First-principles data

formula, symmetry, functional, result
Hf4O5H6, P21/m, HSE06 hybrid DFT, theoretical E_g 0.00 eV
BeF2 (beryllium fluoride), "P42/m, no. 84", r2SCAN0, theoretical E_g 11.69 eV
Mn3CuLa4P3O4Te, "Pmm2, no. 25", r2SCAN meta-GGA, crystal density 5.85 g/cm3; formation energy with respect to competing phases 27 meV/atom; atomisation energy per atom 5.51 eV/atom
BiNi2Fe, "Pmna, no. 53", r2SCAN+rVV10, magnetic moment per atom 1.05 μB per atom